DFT results

With HSE06 hybrid DFT, we obtain for the (010) surface of silicon carbide (SiC) in Amm2 (12.6 Å film) (remark: doubtful: it includes the strain energy of another functional's geometry) a surface energy γ of 2.62 J/m². Experimentally, SiC (phase not stated) has a mean surface energy of 2.8 J/m² (ceramic).

Calculations on the (100) surface of La3IrPt in C2/m (14.2 Å film) with optB88-vdW (remark: doubtful: it includes the strain energy of another functional's geometry) yield a surface energy γ of 1.04 J/m².

Calculations on Sr substituting for La in LaNi2Al3 in P6/mmm (1 in 9) with PET-OMat-S (machine-learned potential) yield a substitution energy of 1.30 eV.

Calculations on thortveitite-type magnesium diphosphate with r2SCAN meta-GGA yield a conduction-band effective mass of 0.47 m₀.

Calculations on NaKCsP in P-3m1 with DFT (PBEsol) yield an atomic volume of 33.9 A^3/atom.

Calculations on Cu_Co in Co2BaP4 in I4/mmm (1 in 8) with r2SCAN meta-GGA yield a substitution energy of 0.45 eV.

Calculations on Co2La6N in C2/m with SevenNet-0 (machine-learned potential) (remark: doubtful: it relaxed to a cell whose proportions differ from the given one's by over 8%) yield an atomic volume of 28.0 A^3/atom.

With r2SCAN meta-GGA, we obtain for neutral Ga_Sb (site 2 of 2) in Al3Ga3As4Sb2 in Pmm2 (24-atom cell) an average outward displacement of the defect's nearest neighbors of -0.090 Å and a largest displacement of a host atom of 0.132 Å.

Calculations on Zn4AgAu2(0001) in R-3m (13.8 Å film) with r2SCAN meta-GGA (remark: doubtful) yield a work function of 4.18 eV.

With r2SCAN meta-GGA, we obtain for PdPt3Ni4Ge2Ti2 in I4mm an atomic volume of 14.0 A^3/atom.

With PET-MAD-S 1.6 (machine-learned potential), we obtain for InLaSr in P6_3/mmc a c44 of 26.11 GPa, a Poisson's ratio from the Hill-averaged bulk and shear moduli of 0.210, a longitudinal acoustic velocity (polycrystalline average) of 3.490 km/s, an aggregate shear-wave velocity VS of 2.114 km/s and an elastic Debye temperature θD of 214.9 K.

Calculations on NiPdTaTe3 in P2_1/m with rVV10 yield a formation energy of -0.31 eV/atom.

Calculations on Mo8V3(100) in C2/m (4.7 Å film) with r2SCAN meta-GGA yield an avg. NN distance rNN of 2.472 Å, a slab thickness between the outermost nuclei of 4.031 Å and a minimum interatomic distance of 2.366 Å.

Calculations on LaRhSn3 in I4mm with DFT (PBEsol) yield a c33 of 132.2 GPa, a c44 of 19.70 GPa, a Poisson's ratio from the Hill-averaged bulk and shear moduli of 0.348, a longitudinal acoustic velocity (polycrystalline average) of 3.904 km/s, an aggregate shear-wave velocity VS of 1.883 km/s and an elastic Debye temperature θD of 217.1 K.

With HSE06 hybrid DFT, we obtain for O_S (6-fold site) in trivanadium tetrasulfide (V3S4) in P6_3/m (1 in 16) a DOS within ~0.4 eV of EF of 0.273 states/eV per atom.

Calculations on the (10-10) surface of Y3NiIn3Sn2 in P-62m (19.5 Å film) with r2SCAN meta-GGA yield an avg. NN distance rNN of 2.856 Å, a slab thickness between the outermost nuclei of 17.70 Å and a minimum interatomic distance of 2.700 Å.